1. NaBeAs in No. 194, strontium replacing sodium, substituted fraction x = 1/8: DFT-PBEsol substitution energy E_sub -0.6 eV
2. Ga3AlAs3Sb in No. 160: DFT-HSE06 computed minimum direct band gap 0.789 eV